Simulation summary

GGA-PBEsol gives ordered Ge0.75Si0.25 (P3m1, trigonal) (-1.5% uniaxial strain along [0001]) an a of 3.956 angstrom, a unit-cell parameter c of 6.411 angstrom, a ρ of 4.702 g/cm^3, an average nearest-neighbor distance ⟨d_NN⟩ of 2.403 angstrom, a shortest Si–neighbor distance in the first coordination shell of 2.389 angstrom and a largest Si–ligand distance in the first coordination shell of 2.406 angstrom.
GGA-PBEsol predicts that LaNi3 (R-3m, rhombohedral) (-2% uniaxial strain along [1-100]) has a mean ε_trans of 0.748 %.
r2SCAN+rVV10 gives a two-dimensional crystal of Mo2ReS3Se3 (+0.75% biaxial strain in its plane) (remark: doubtful: the average over energy may be far from the value at the Fermi level itself, and can even change the other way) a D(E) averaged from about 0.2 eV below to about 0.2 eV above E_F of 0.401 states/eV per atom.
GGA-PBEsol gives IrPtGe2 (Pmn21, orthorhombic) (at 3 GPa) an atomic volume of 15 Å³ per atom.
GGA-PBE predicts that CsCl-type CsAu (Pm-3m) (+2% uniaxial strain along [110]) has a low-frequency dielectric constant of 11.
PBE+D3(BJ) predicts that Hf3SnS8 (P-3m1, trigonal) has an atomic volume of 22 Å³ per atom.
GGA-PBE gives HfSiO4 (Cmmm, orthorhombic) (+2.4% biaxial strain in the (100) plane, other dimensions held) an average nearest-neighbor distance ⟨d_NN⟩ of 1.886 angstrom, a shortest Si–neighbor distance in the first coordination shell of 1.792 angstrom and a largest Si–ligand distance in the first coordination shell of 1.937 angstrom.
GGA-PBE gives Ga3Al2InN3P3 (P31m, trigonal) (-1.5% biaxial strain in the (11-20) plane) a strain perpendicular to the (11-20) plane of 1.043 %.